Formula, Case, Functional, Remark, E(TS) − E(adsorbed state) [eV], Apparent activation barrier relative to the separated reactants [eV], Reverse barrier from the adsorbed products [eV]
α-cristobalite SiO2(101) with 2.4 -OSi(CH3)3 nm⁻² and 2.4 OH nm⁻², "etch step (*O)Si(CH3)3 + HF(g) + H2O(g) → (*O)SiF(CH3)2 + CH4(g) + H2O(g) (HF replacing CH3, with H2O as the proton's relay), surface unit cell of 1.63 nm²", r2SCAN+rVV10, this method missed its lab check on barriers; a higher saddle may lie on the way, 2.42, 0.93, 3.37